Calculated properties

Compound; Space group; System; Method; Remark; Result
c-CCCHCHCH on CoSi(100) with mixed Co/Si termination; -; -; rev-vdW-DF2; -; "nearest-neighbour C_ads–Si_surf distance 1.91 angstrom; nearest-neighbour C_ads–Co_surf distance 1.96 angstrom; length of the longest C-C bond within the adsorbed species 1.52 angstrom; r(C–H) within the adsorbate 1.09 angstrom"
amorphous Hf2Si2O5N2; -; reaction Hf-N + H2O → Hf-OH + H-N of one molecule with one Hf-N bond, at one 2.08 Å bond picked as typical, with the attacked Hf bonded to 5 O and 2 N, and the leaving N to 1 Si and 2 Hf at angles of 106° and 122° to the bond, at the transition state; r2SCAN+rVV10; "a learned potential made the glass; other bonds change too; the attacked bond doesn't fully break"; "imaginary wavenumber ν̃‡ with the spectator glass atoms fixed 606 cm-1; leaving-group distance d(Hf–N_lg) at the attacked Hf 2.20 angstrom; Hf(attacked)–O(molecule) distance 2.76 angstrom; separation of the migrating hydrogen from the molecule-derived oxygen 1.24 angstrom; distance between the leaving-group nitrogen and the transferring hydrogen 1.27 angstrom"
TiN(111), with a full layer of O in the places of the next N, and H on one O in three; -; reaction O-H* + MoCp2H2 → O-MoH2(C5H5)* + CpH (MoCp2H2 = bis(cyclopentadienyl)dihydridomolybdenum), 0.93 nm² cell, gas at 10 Pa; transition-state theory on optB88-vdW//r2SCAN+rVV10; "r2SCAN+rVV10 missed its lab check on sticking probabilities; a higher saddle may lie on the way; a lower path may exist; with estimated vibrations"; "log10 of net reaction events per site per second at 150 °C, disregarding competing reactions -16.0; log10 of net reaction events per site per second at 250 °C, disregarding competing reactions -13.1; log10 of net reaction events per site per second at 350 °C, disregarding competing reactions -11.1; log10 of net reaction events per site per second at 450 °C, disregarding competing reactions -9.6"
baddeleyite (zirconium oxide); -; point defect V_Zr, charge -3, spin 1/2, about C1 symmetry, nucleus: O with 2 Zr at 1.92 to 1.96 Å, 2.86 Å from the atom with the most spin; HSE06; this charge is never the stable one; spin-up minus spin-down p occupation in the atom's PAW sphere 0.011 electrons
cubic metallic rhodium; Fm-3m; freestanding [100]-oriented nanowire, 0.98 nm in diameter,, 21 atoms per unit cell, T = 300 K, transport along the wire axis; RPBE on rescaled r2SCAN geometries; "not checked against measurements; functionals differ widely on its moments"; "G_ball 11.0 G₀; ballistic electrical conductance divided by cross-section area 1.09 ×10¹⁵ S/m²; (G_bal/A)/(G_bal/A)_bulk 0.468; ratio of electrical conductivity to that of the bulk for a common constant relaxation time 0.174"
clean ruthenium (0001) surface; -; "reaction [C5H9O2]* + HfCl4 → Cl* + [C5H9O2]HfCl3* at a full inhibitor layer of pivalic acid (bound by tBuCOOH → C5H9O2* + ½ H2; 3.8 per nm²), 1.57 nm² supercell, gas pressure 10 Pa"; transition-state theory on rev-vdW-DF2//r2SCAN+rVV10; "not checked against measurements; from a constrained structure, not a true saddle; the top may be a constrained point on the way into the layer; with estimated vibrations"; log10(k/s⁻¹) from the adsorbed state at 250 °C 1.6
amorphous InGaZnO4 of low density (4.75 g/cm³); -; "Zn atom (bonded to 4 O; 3.40 Å from the defect) at an O vacancy holding one H (charge +1; as H on metal; the missing O was bonded to 2 In, 1 Ga and 1 Zn; nearest metals Ga at 2.0 Å, In at 2.0 Å, In at 2.5 Å, Zn at 2.8 Å and Zn at 3.5 Å)"; r²SCAN; "such values missed their lab check; a learned potential made the glass"; "QCC C_Q for Zn-67 23.4 MHz; η_Q 0.72"
anatase titania; I41/amd; point defect Ru_i; DD-RSH-CAM; "a lower state may be missing; the guest may have taken a host atom's site; this method missed its lab check on levels"; PL band width W(300 K) for electron capture by the +5 state 0.66 eV
a-Al2O3 with a surface OH coverage of 7.2 per nm²; -; reaction Ru(PhEt)(Et-chd) → Ru(PhEt)* + Et-chd (Ru(PhEt)(Et-chd) = (1-ethyl-1,4-cyclohexadiene)(ethylbenzene)ruthenium), 1.11 nm² supercell, gas pressure 10 Pa; transition-state theory on r2SCAN+rVV10; "this method missed its lab check on sticking probabilities; a lower path may exist; an upper limit; from a constrained structure, not a true saddle; one patch of a glass that a learned potential made; the slab has a lower form; with estimated vibrations"; "log10 of net reaction events per site per second at 150 °C, disregarding competing reactions -19.9; log10 of net reaction events per site per second at 250 °C, disregarding competing reactions -16.3; log10 of net reaction events per site per second at 350 °C, disregarding competing reactions -13.9; log10 of net reaction events per site per second at 450 °C, disregarding competing reactions -12.3"
a-SiO2 with a surface OH coverage of 4.1 per nm²; -; "reaction O-[C8H11O2Si]* + MoCl5 → O-MoCl4* + [C8H11O2Si]Cl at a full inhibitor layer of trimethoxy(phenyl)silane (bound by SiPh(OMe)3 + H* → SiC8H11O2* + CH4O; 2.1 per nm²), less one molecule per cell,, A = 1.45 nm² per cell"; r2SCAN+rVV10; "not checked against measurements; one patch of a glass that a learned potential made; the reference layer relaxed to a lower form; the slab has a lower form"; "E_TS − E(separated reactants) 1.31 eV; energy barrier with respect to the adsorbed state 2.49 eV; energy change of reaction from isolated reactants to adsorbed products 0.04 eV; ΔE_rxn (separated reactants → separated products) 0.44 eV"
tetragonal pentaniobium trisilicide; I4/mcm; geometry optimized at the r²SCAN level; HSE06 + Boltzmann transport with a constant relaxation time; the same calculation in r2SCAN missed its lab check on Hall coefficients for a constant mean free path; "initial slope dρ_H/dB of the ordinary Hall resistivity for B ∥ a at 295 K (negative if electron-like) -5.22 ×10⁻¹⁰ m³/C; low-field ordinary Hall coefficient R_H at 295 K for B ∥ c -8.48 ×10⁻¹⁰ m³/C; 295 K ordinary Hall coeff. (low field, avg. over directions, − for electrons, + for holes) -6.31 ×10⁻¹⁰ m³/C"
gas-phase reaction AlF3 + H2O → AlF2(OH) + HF; -; -; CCSD(T)//PBE0-D3(BJ); "not checked against measurements; the saddle lies below the separated products; the barrier from the reactants' complex may be much higher"; one-step activation enthalpy at 298 K relative to the separated reactants 15.8 kJ/mol